Calculated properties

Compound & Space group & Case & Theory & Result & measured \\
\hline
rhombohedral MoV2P3 & R32 & - & GGA-PBEsol & computed band-gap energy 0.0 eV & - \\
In2GeI4 & C2/m & - & GGA-PBEsol & K0 15 GPa & - \\
rhombohedral Mg3N2 (magnesium nitride) & R-3c & 8 GPa & DD-RSH-CAM & computed minimum direct band gap 2.954 eV & Mg3N2 (anti-bixbyite, Ia-3) at ambient pressure: band gap 2.8 eV \\
hexagonal SnAgSc & P63mc & - & r²SCAN & average DOS within approximately ±0.2 eV of the Fermi level 0.201 states/eV per atom; direction-averaged ωp 1.825 eV; intraband plasma frequency ωp (E ∥ ab) 2.050 eV; direction-averaged ρλ 66.99 10⁻¹⁶ Ω m²; basal-plane ρλ 54.96 10⁻¹⁶ Ω m²; ρ0 × λ (∥ c) 119.1 10⁻¹⁶ Ω m² & - \\